First-principles data

Within HSE06 hybrid DFT, trigonal scandium aluminum nitride (ScAlN$_2$) (space group P3m1) (uniaxially strained by +2.4% along [11$\bar{2}$0]) is found to have a calculated smallest direct gap of 4.497 eV.
rhombohedral In$_4$P$_2$AsSb (space group R3m) was studied in GGA-PBEsol, where its formation energy equals -0.1 eV/atom.
rhombohedral intermetallic Nb$_3$W$_3$PtAl (space group R3) was studied in r2SCAN meta-GGA, where its density equals 13.32 g/cm³, its mean distance to the nearest neighbour equals 2.597 Å, its lattice constant a equals 7.209 Å, its lattice constant c equals 8.741 Å and its mean distance from the W site to its 14 nearest neighbours equals 2.948 Å.
Within GGA-PBEsol, monoclinic Zn$_4$SSe$_3$ (space group Cm) (Cm-ordered, unlike-pair fraction 46%) (remark: doubtful: it relaxed to a cell whose proportions differ from the given one's by over 8%) is found to have a formation energy of -0.7 eV/atom.
tetragonal GaBP$_2$ (space group P$\bar{4}$m2) was studied in SevenNet-l3i5 (machine-learned potential), where its bulk modulus equals 128 GPa.
Within GGA-PBE, monoclinic Pt$_7$NiGe$_4$Si$_4$ (space group Pm) (+0.5% (001) biaxial strain) is found to have a calculated band gap of 0.0 eV.
Al6TeSe2S3 (space group Cm) was studied in DFT-LDA (remark: doubtful: it includes the strain energy of another functional's geometry), where its formation energy equals -0.8 eV/atom.
Within PBE0, tetragonal scandium gallium aluminum nitride (Sc$_3$GaAlN$_5$) (space group I4mm) (+1.5% (001) biaxial strain) is found to have a calculated smallest direct gap of 2.162 eV.
trigonal cobalt nickel silicide (CoNi$_2$Si$_6$) (space group P$\bar{3}$m1) was studied in DFT-LDA, where its density of states within about 0.2 eV of the Fermi level equals 0.199 states/eV per atom.
monoclinic tantalum niobium oxide (Ta$_3$NbO$_{10}$) (space group Pm) was studied in r2SCAN meta-GGA, where its calculated smallest direct gap equals 3.378 eV.
tetragonal Ga$_4$NPAs$_2$ (space group I$\bar{4}$) (+1% (001) biaxial strain) was studied in GGA-PBEsol, where its strain normal to the (001) plane equals -1.019 %.
Within GGA-PBEsol, orthorhombic NbPF (space group Cmmm) is found to have a longest distance from Nb to its first shell of neighbours of 2.162 Å.